DFT results

PBE+U run on NiFeCa₃O₆ (R3̄c, #167) finished: cell length a = 9.206 Å, c = 10.57 Å
GFN1-xTB (tight binding) run on MoW₇ (C2/m, #12) finished: volume = 17 Å³ per atom
DFT-PBEsol run on In₃AlAs₄ (P4̄3m, #215) (remark: without LO-TO splitting) finished: top zone-centre optical mode = 325 cm⁻¹
DFT-PBEsol run on Zn₇S₄Se₃ (R3m, #160), ordered, space group R3m, 43% unlike pairs finished: volume = 20 Å³ per atom